First-principles data

When B2 CoAl ((111) in-plane biaxial strain of +3%, no out-of-plane cell relaxation) is calculated with GGA-PBEsol, the mean density of states in a window of roughly ±0.2 eV centred on EF is 0.561 states/eV per atom, the mean Fermi speed is 2.845 10⁵ m/s, the strain energy is 28.63 meV per atom and the mean in-plane stress (negative in compression) is 12.60 GPa. We ran evGW0@r²SCAN on orthorhombic Mg3ZnS2Te2 (Pmm2) and found that its calculated band gap is 3.46 eV.